DFT results

| formula | case | functional | remark | activation barrier relative to the adsorbed state [eV] | saddle-point energy relative to the separated reactants [eV] |
|---|---|---|---|---|---|
| (0001) surface of β-Si3N4 with 6.0 NH2 nm⁻² and 6.0 NH nm⁻² | etch step (*N)2SiF2 + H2(g) → (*N)SiHF2 + *NH (H2 breaking the Si-N back bond; once the site has reacted with 1 HF; the site also has a dative bond to *NH2), 1.50 nm² cell | ωB97M-V//r2SCAN+rVV10 | r2SCAN+rVV10 missed its lab check on barriers | 1.88 | 1.78 |